DFT results

bilayer 3R-MoSe₂ with stacking sequence AbA-BcB from bottom to top, at -2% biaxial strain, sites lettered from the bottom, anions in capitals; LDA (remark: not checked against measurements); interlayer gap Δz between the interfacial atomic planes 3.088 Å; electrostatic potential jump from the vacuum below to the vacuum above -59.0 mV; interlayer shear mode of rigid layers 19.2 cm⁻¹; ω_LBM (rigid layers) 29.2 cm⁻¹; energy splitting of the two highest occupied bands at K 65 meV; mean on-site electrostatic potential of the top layer with respect to that of the bottom layer -54.6 mV
a parallel bilayer of MoS2 in AbA BcB stacking, under a vertical pressure of 4 GPa, sites lettered from the bottom, anions in capitals; r²SCAN+rVV10 (remark: not checked against measurements); interlayer gap Δz between the interfacial atomic planes 2.773 Å; electrostatic potential jump from the vacuum below to the vacuum above -104.4 mV; interlayer shear mode of rigid layers 32.8 cm⁻¹; ω_LBM (rigid layers) 57.7 cm⁻¹; energy splitting of the two highest occupied bands at K 115 meV; mean on-site electrostatic potential of the top layer with respect to that of the bottom layer -101.5 mV
WSSe/WSe₂ van der Waals bilayer (AbA BcB, upper layer ordered Se-W-S from the interface), sites lettered from the bottom, anions in capitals, strained to a common lattice; LDA (remark: not checked against measurements); interlayer gap Δz between the interfacial atomic planes 3.109 Å; electrostatic potential jump from the vacuum below to the vacuum above -746.4 mV; interlayer shear mode of rigid layers 16.6 cm⁻¹; ω_LBM (rigid layers) 25.9 cm⁻¹
bilayer SnSe₂ (antiparallel, AbC AcB stacking), at +2% biaxial strain, sites lettered from the bottom, anions in capitals; r²SCAN+rVV10 (remark: not checked against measurements); interlayer gap Δz between the interfacial atomic planes 3.045 Å; electrostatic potential jump from the vacuum below to the vacuum above 23.2 mV; interlayer shear mode of rigid layers 17.2 cm⁻¹; ω_LBM (rigid layers) 26.1 cm⁻¹; mean on-site electrostatic potential of the top layer with respect to that of the bottom layer 24.8 mV; Δne transferred from the lower to the upper layer -0.65 ×10¹² cm⁻²
an antiparallel bilayer of SnS2 in AbC AcB stacking, under a vertical pressure of 8 GPa, sites lettered from the bottom, anions in capitals; optB86b-vdW (remark: not checked against measurements; sensitive to the choice of valence shells); interlayer gap Δz between the interfacial atomic planes 2.305 Å
a parallel bilayer of Bi2Se3 on InSe in AbbA BcAbC stacking, sites lettered from the bottom, anions in capitals, strained to a common lattice; optB86b-vdW (remark: not checked against measurements; sensitive to the choice of valence shells); interlayer gap Δz between the interfacial atomic planes 2.900 Å
bilayer of H-WSTe (S-W-Te from the bottom) on MoSe2 in AbA BcB stacking, sites lettered from the bottom, anions in capitals, strained to a common lattice; optB86b-vdW (remark: not checked against measurements; sensitive to the choice of valence shells); interlayer gap Δz between the interfacial atomic planes 3.040 Å
bilayer HfS₂ (antiparallel, AbC AcB stacking), under a vertical pressure of 8 GPa, sites lettered from the bottom, anions in capitals; LDA (remark: not checked against measurements); interlayer gap Δz between the interfacial atomic planes 2.416 Å; electrostatic potential jump from the vacuum below to the vacuum above 25.5 mV; interlayer shear mode of rigid layers 28.1 cm⁻¹; ω_LBM (rigid layers) 67.9 cm⁻¹; mean on-site electrostatic potential of the top layer with respect to that of the bottom layer 6.4 mV